r2SCAN + SOC gives double perovskite Ba₂YSbO₆ in Fm3̄m a valence-band spin splitting of 0.00 meV, a valence-band spin-splitting coefficient α of 0.00 eV Å, a magnitude of the conduction-band spin splitting of 0.00 meV and a conduction-band spin-splitting coefficient α of 0.00 eV Å.

r2SCAN + SOC gives C₅H₁₈B₉N in P1̄ a valence-band spin splitting of 0.00 meV, a valence-band spin-splitting coefficient α of 0.00 eV Å, a magnitude of the conduction-band spin splitting of 0.00 meV and a conduction-band spin-splitting coefficient α of 0.00 eV Å.

r2SCAN + SOC gives RbZn₂(BO₃)Br₂ in R32 a valence-band spin splitting of 0.00 meV and a magnitude of the conduction-band spin splitting of 0.00 meV.

r2SCAN + SOC gives the potassium tin phosphide KSnP in R3m a valence-band spin splitting of 10 meV and a magnitude of the conduction-band spin splitting of 46 meV.